DFT results

Compound & Space group & Case & Functional & Remark & Result \\
\hline
LaYPd$_5$Ga$_2$ & P4/mmm & neutral native Pd interstitial, 36-atom supercell, referenced to the pure elements & r2SCAN & - & formation energy 0.69 eV \\
YIrSi & Pnma & (010) face, slab thickness = 8.4 Å & r2SCAN+SOC & - & density of states within about 0.2 eV of the Fermi level 0.521 states/eV per atom \\
Ti$_6$CN & P-31c & neutral native N interstitial, 48-atom supercell, referenced to the pure elements & r2SCAN+rVV10 & doubtful: it includes the strain energy of another functional's geometry & formation energy -4.30 eV \\
Al2TeSe4 & I4/m & neutral Al vacancy, 28-atom cell, from the pure elements & MACE-MPA-0+D3(BJ) (machine-learned potential) & - & formation energy 2.95 eV \\
ZrPt$_6$Ag & P4/mmm & Zn atom occupying a Pt lattice site (next to 4 Ag and 8 Pt), dopant: Zn, 4.17% & HISS & - & density of states within about 0.4 eV of the Fermi level 0.509 states/eV per atom \\
Zr2RuPt3Si4 & P-4m2 & neutral Pt vacancy (5-fold site), 30-atom cell & SOGGA11 & - & density of states within about 0.4 eV of the Fermi level 0.340 states/eV per atom \\
Ti2NbCN2 & I4/mmm & - & HSE12 & - & density of states within about 0.2 eV of the Fermi level 0.255 states/eV per atom \\
Co$_3$Zn & R-3m & (11-20) face, slab thickness = 7.5 Å & HSE06 & - & theoretical band gap 0.00 eV \\
Fe$_8$Al$_2$Si & C2/m & (001) face, slab thickness = 15.8 Å & r2SCAN & doubtful: it includes the strain energy of another functional's geometry & surface energy 2.26 J/m² \\
Ti & P6/mmm & - & SG4 & - & density of states within about 0.4 eV of the Fermi level 1.186 states/eV per atom \\
TaNb14Sn & P4/mmm & neutral Nb vacancy (site 1 of 5), 32-atom cell & r2SCAN & - & density of states within about 0.4 eV of the Fermi level 1.096 states/eV per atom \\
BaSeS & Cmcm & sheet, 2 layers & rev-vdW-DF2 & - & electron affinity 3.84 eV \\